Computed values

## dinickel nitride (P4$_{2}$/mnm, no. 136)
r2SCAN results
average DOS within approximately ±0.2 eV of the Fermi level: 1.022 states/eV per atom

## L12 Rh$_{3}$Ti, +1.8% [110]/[001] shear strain
LAK results
average DOS within approximately ±0.2 eV of the Fermi level: 0.883 states/eV per atom
Fermi-surface average of v$_{F}$: 4.131 10⁵ m/s
strain energy E$_{s}$: 2.323 meV/atom
shear stress component: 2.831 GPa